First-principles data

binary-encounter-Bethe (BEB) theory on G0W0 levels//ωB97X-D3(BJ) run on gaseous C2F5CN, name: pentafluoropropionitrile (remark: not checked against measurements) finished: total electron-impact ionization cross section at 15 eV = 0.0934 Å², total electron-impact ionization cross section at 20 eV = 1.33 Å², total electron-impact ionization cross section at 30 eV = 4.64 Å², total electron-impact ionization cross section at 50 eV = 8.62 Å², total electron-impact ionization cross section at 70 eV = 10.3 Å², total electron-impact ionization cross section at 100 eV = 11.1 Å²
binary-encounter-Bethe (BEB) theory on G0W0 levels//ωB97X-D3(BJ) run on gaseous TiF3Cl, name: chlorotrifluorotitanium (remark: not checked against measurements) finished: total electron-impact ionization cross section at 15 eV = 0.391 Å², total electron-impact ionization cross section at 20 eV = 2.14 Å², total electron-impact ionization cross section at 30 eV = 5.19 Å², total electron-impact ionization cross section at 50 eV = 8.13 Å², total electron-impact ionization cross section at 70 eV = 9.23 Å², total electron-impact ionization cross section at 100 eV = 9.59 Å²
binary-encounter-Bethe (BEB) theory on G0W0 levels//ωB97X-D3(BJ) run on gaseous TiHCl3, name: trichlorohydridotitanium (remark: not checked against measurements) finished: total electron-impact ionization cross section at 15 eV = 1.65 Å², total electron-impact ionization cross section at 20 eV = 5.17 Å², total electron-impact ionization cross section at 30 eV = 9.65 Å², total electron-impact ionization cross section at 50 eV = 13.1 Å², total electron-impact ionization cross section at 70 eV = 13.7 Å², total electron-impact ionization cross section at 100 eV = 13.2 Å²
binary-encounter-Bethe (BEB) theory on G0W0 levels//ωB97X-D3(BJ) run on gaseous SnCl(OH)3, name: chlorotrihydroxotin (remark: not checked against measurements) finished: total electron-impact ionization cross section at 15 eV = 1.11 Å², total electron-impact ionization cross section at 20 eV = 3.71 Å², total electron-impact ionization cross section at 30 eV = 7.62 Å², total electron-impact ionization cross section at 50 eV = 11.2 Å², total electron-impact ionization cross section at 70 eV = 12.2 Å², total electron-impact ionization cross section at 100 eV = 12.2 Å²
binary-encounter-Bethe (BEB) theory on G0W0 levels//ωB97X-D3(BJ) run on gaseous MoF4Cl2, name: dichlorotetrafluoromolybdenum (remark: not checked against measurements) finished: total electron-impact ionization cross section at 15 eV = 0.839 Å², total electron-impact ionization cross section at 20 eV = 3.62 Å², total electron-impact ionization cross section at 30 eV = 8.43 Å², total electron-impact ionization cross section at 50 eV = 13.0 Å², total electron-impact ionization cross section at 70 eV = 14.6 Å², total electron-impact ionization cross section at 100 eV = 15.0 Å²
binary-encounter-Bethe (BEB) theory on G0W0 levels//ωB97X-D3(BJ) run on gaseous N2F4, name: tetrafluorohydrazine (remark: not checked against measurements) finished: total electron-impact ionization cross section at 15 eV = 0.122 Å², total electron-impact ionization cross section at 20 eV = 0.891 Å², total electron-impact ionization cross section at 30 eV = 3.15 Å², total electron-impact ionization cross section at 50 eV = 5.90 Å², total electron-impact ionization cross section at 70 eV = 7.16 Å², total electron-impact ionization cross section at 100 eV = 7.79 Å²
binary-encounter-Bethe (BEB) theory on G0W0 levels//ωB97X-D3(BJ) run on gaseous PtF4, name: platinum tetrafluoride (remark: not checked against measurements) finished: total electron-impact ionization cross section at 15 eV = 0.185 Å², total electron-impact ionization cross section at 20 eV = 1.61 Å², total electron-impact ionization cross section at 30 eV = 4.65 Å², total electron-impact ionization cross section at 50 eV = 7.83 Å², total electron-impact ionization cross section at 70 eV = 9.14 Å², total electron-impact ionization cross section at 100 eV = 9.75 Å²